Simulation summary

r²SCAN run on orthorhombic perovskite calcium zirconium trioxide(001), 11.1 Å thin film finished: conduction band minimum below the vacuum level = 1.7 eV
r²SCAN run on AgTaHf(100) [No. 129], 13.5 Å thin film finished: average DOS within approximately ±0.2 eV of the Fermi level = 0.908 states/eV per atom
r²SCAN run on Ga₈RhIr₅La₄Mg₂ [No. 121] finished: heat of formation = -0.7 eV atom⁻¹
GGA-PBEsol run on FeKAs [No. 129] finished: average DOS within approximately ±0.2 eV of the Fermi level = 0.853 states/eV per atom, electron spin polarization in an energy window around EF = -17.43 %, maximum spin magnetic moment on a single atom = 0.171 μ_B, polycrystalline shear modulus in the Voigt-Reuss-Hill approximation = 9.11 GPa, Young's modulus E in the Hill approximation = 22.84 GPa, elastic stiffness coefficient c11 = 51.14 GPa